Calculated properties

amorphous In-Zn-O with In:Zn = 1:1, O atom (bonded to 3 In and 1 Zn; 3.28 Å from the defect) at interstitial H (charge -1; as a hydroxyl; nearest metals Zn at 2.5 Å, Zn at 2.7 Å, In at 2.8 Å, In at 2.8 Å and In at 3.0 Å) by DFT (r2SCAN) (remark: such values missed their lab check; a learned potential made the glass; it may ionize in a larger cell; metals trap two of the electrons, and in HSE06 such forms are almost never as stable as charge +1; the sign means little, as η is near 1) => ¹⁷O NMR quadrupolar coupling parameter C_Q -2.45 MHz, EFG asymmetry parameter η 0.92